Computed values

| crystal | space group | case | theory | remark | result |
|---|---|---|---|---|---|
| amorphous HfO2 with 6.7×10¹⁴ OH/cm² | - | reaction [C4H10O3P]H* + HfCl4 → [C4H10O3P]HfCl3* + HCl at a full inhibitor layer of butylphosphonic acid (bound by BuPO3H2 + OH* → PC4H10O3* + H2O; 3.3 per nm²), slab cell with a surface area of 1.19 nm² | HSE06-D3(BJ)//r²SCAN+rVV10 | not checked against measurements; one patch of a glass that a learned potential made | reaction energy from the separated reactants to the adsorbed products -0.86 eV |
| bcc Mo(110) / Si-terminated fluorite NiSi2(111) junction | - | sequence from the lowest layer up, 15:8 near-coincidence of surface cells, strains within 1.7%, 5° rotation between one crystal's close-packed rows and the next's | DFT-r2SCAN | this method missed its lab check; an idealized interface | work of adhesion of NiSi2 on Mo 3.22 J m⁻² |
| isolated slab with 8 metal-atom layers built from bulk P21/c Hf0.5Zr0.5O2 in the (011) orientation | - | 3 H2O adsorbed on each side of the slab per 38 Å² cell, alternating Hf and Zr cation planes | r²SCAN+rVV10 | not checked against measurements; sensitive to the arrangement of H | mean bond distance of OH bridging 3 cations on the side with the lower vacuum level 2.30 Å; average Bader charge of OH bridging 3 cations on the termination with the lower vacuum level -0.71 e; mean bond length of H2O with 1 nearest-neighbour cation at the face of lower vacuum energy 2.31 Å; average Bader charge of H2O bonded to 1 cation on the surface with the lower vacuum level 0.00 e |
| the reaction W(OH)F4* → WOF4* + H* on Si-terminated tetragonal WSi2(112) | - | - | harmonic transition-state theory on RPBE//rev-vdW-DF2 | - | log10 kf(200 °C) in s⁻¹ 0.6; log10 kf(300 °C) in s⁻¹ 2.9; log10 kf(400 °C) in s⁻¹ 4.5 |
| interstitial N atom beneath the Ir(111) surface | - | least strongly bound atom of the N adlayer (10.3 nm⁻², 6 per cell), lowest-energy site at a depth of up to 2.15 Å, other adatoms remaining on the surface | BEEF-vdW on rescaled rev-vdW-DF2 geometries | the same calculation in rev-vdW-DF2 missed its lab check on pure metals; reference state: metastable, as a structure with two adatoms bonded lies lower | energy referenced to nitrogen adsorbed on the surface 0.82 eV |
| a-In–Ga–Zn–O with cation ratio In:Ga:Zn = 1:4:1 | - | O atom (bonded to 1 In, 1 Ga and 1 Zn; 3.10 Å from the defect) at an O vacancy (charge 0; the missing O was bonded to 3 Ga; nearest metals Ga at 1.4 Å, Ga at 1.6 Å, Ga at 2.1 Å, Ga at 2.8 Å and Ga at 3.4 Å) | HSE06 on r²SCAN geometries | such values missed their lab check; a learned potential made the glass | ¹⁷O NMR quadrupolar coupling parameter C_Q 5.37 MHz |
| chlorinated α-Al2O3(0001), with 5.1 terminal Cl and 5.1 bridging OH per nm² | - | etch step *AlCl + *O + HF(g) + HF(g) → *AlCl-F + *O-H + HF(g) (HF splitting its H-F bond over AlCl and O, with a second HF as the proton's relay), 1.37 nm² cell | r²SCAN+rVV10 | the saddle covers only a later part of the step | zero-point correction to the activation barrier (from the start of the path) -0.04 eV; ZPE correction to ETS (referenced to the separated reactants) 0.16 eV |
| w-Al0.75Sc0.25N with 6.25% Hf and 2.08% compensating vacancies on the cation sublattice | - | (0001) film, +2% epitaxial strain, one Al32Sc12Hf3N48 SQS supercell, single-domain state | DFT-r2SCAN | not checked against measurements | piezoelectric coefficient e31 -0.58 C/m2; piezoelectric coefficient e15 -0.08 C/m2; effective e31 of a clamped film -2.78 C/m2 |
| (Lu, Ta) co-doped monoclinic Hf0.5Zr0.5O2 (P21/c) with 3.12% Lu and 3.12% Ta on the cation sites | - | fully relaxed, single Hf15Zr15LuTaO64 SQS | r²SCAN+rVV10 | not checked against measurements | energy referenced to the polar Pca21 structure -37.2 meV per formula unit |
| amorphous In-Ga oxide (In:Ga = 1:5) | - | O atom (neighbours Ga at 1.85 Å (which has 4 O), Ga at 1.94 Å (6 O), Ga at 1.96 Å (5 O); 3.19 Å from the defect) at an O vacancy holding one H (charge +1; as H on metal; the missing O was bonded to 1 In and 3 Ga; nearest metals Ga at 2.0 Å, In at 2.3 Å, Ga at 2.4 Å, Ga at 2.9 Å and In at 3.6 Å) | HSE06 on r²SCAN geometries | such values missed their lab check; a learned potential made the glass; the sign means little, as η is near 1 | ¹⁷O NMR quadrupolar coupling parameter C_Q 4.47 MHz; quadrupole asymmetry parameter η 0.94 |
| reaction TiCpCl3* + Si* → TiCpCl2* + SiCl* on Si-terminated C54-TiSi2(111) | - | - | rev-vdW-DF2 | this method puts whole depositions too far uphill; the surface itself rearranges | ΔrE for separately adsorbed species -0.34 eV |
| InGaZnO4 | P2/m | pair made of a N atom occupying an O lattice site and an Al atom occupying a Ga lattice site (N_O–Al_Ga), Ga and Zn ordered in rows, charge +2, C1 but nearly Cs symmetry, local vibrational mode: the 2nd highest of 4 found about its light atoms | DFT-r2SCAN | the defect has a further local mode, which wasn't calculated | fraction of the mode's kinetic energy localized on the defect's Al atom 0.37; kinetic energy distribution (KED) fraction for the more strongly contributing of 2 O atoms located 1.76 Å from the defect Al 0.29; proportion of the vibrational mode's kinetic energy carried by an O neighbour 1.76 Å away from the Al of the defect (lesser share of 2 such neighbours) 0.27 |